Computed values

Crystal & Case & Method & Remark & Isotropic ¹¹⁵In HFCC [MHz] & ¹¹⁵In hyperfine interaction along the principal axis of weakest coupling [MHz] & Middle eigenvalue of the In-115 hyperfine matrix (ordered by magnitude) [MHz] & Largest-magnitude principal value of the ¹¹⁵In hyperfine tensor [MHz] \\
\hline
amorphous InGaZnO4 (cooled at 270 K/ps) & In atom (neighbours O at 2.07, 2.12, 2.14 and 2.16 Å; nearest metal Zn at 2.96 Å; 2.42 Å from the defect) at an O vacancy (charge +1; the missing O was bonded to 1 In, 1 Ga and 2 Zn; nearest metals Ga at 1.7 Å, In at 2.4 Å, Zn at 2.4 Å, Zn at 2.9 Å and Zn at 3.4 Å) & HSE06 on r2SCAN geometries & not checked against measurements; a learned potential made the glass; the structure isn't a minimum in HSE06; this method's Ga and In couplings were 30 to 70% too small in two measured radicals; the isotropic part lacks core polarization; this form is never the stable one in HSE06 & 317 & 293 & 295 & 361 \\